Calculations on SnP in P6̄m2, hexagonal with PBE+D3 (remark: doubtful: it includes the strain energy of another functional's geometry) yield an energy relative to the I4mm phase of 162.5 meV/atom.
Calculations on Pb₂ZrTiO₆ in P4mm, tetragonal with DFT (LDA) (remark: doubtful: it includes the strain energy of another functional's geometry) yield an energy relative to the I4mm phase of -4.39 meV/atom.